Computed values

[vdW-DF-cx] ordered Cd0.5Zn0.5Se (R3m, no. 160), (0001) plane strained biaxially by +2%: E_strain = 5.942 meV atom⁻¹, mean in-plane stress (negative in compression) = 1.843 GPa
[GFN1-xTB (tight binding)] Ga5AlN6 (R3), +1.6% uniaxial strain along [0001]: E_strain = 1.791 meV atom⁻¹, longitudinal stress in uniaxial tension (+) or compression (−) = 2.773 GPa
[MEAM (force field)] osbornite (TiN), (110) plane strained biaxially by +0.75%: E_strain = 2.154 meV atom⁻¹, mean in-plane stress (negative in compression) = 4.758 GPa
[PET-MAD-S 1.6 (machine-learned potential)] PdAu (R-3m, no. 166), (10-10) plane strained biaxially by +3.6%: E_strain = 17.84 meV atom⁻¹, mean in-plane stress (negative in compression) = 5.024 GPa